Compound & Space group & System & measured & Method & T_N from exchange constants fitted to spin-configuration energies [K] \\
\hline
BiMnNa & P4/nmm, #129 & transition: Néel & Néel temperature 375 K (PbFCl type) & r²SCAN+rVV10 fit to orders, Monte Carlo & 361 \\